Computed values

According to r2SCAN, CuAgIn$_{2}$S$_{4}$ in I-4, no. 82 (remark: doubtful: it includes the strain energy of another functional's geometry) has a mixing enthalpy with respect to I-42d CuInS$_{2}$ and I-42d AgInS$_{2}$ of 5.487 meV atom⁻¹.